Computed values

* InGaAlP3 (P3m1), (11-20) surface, 4.0 Å film: HSE06@PBE calculated minimum vertical band gap 2.893 eV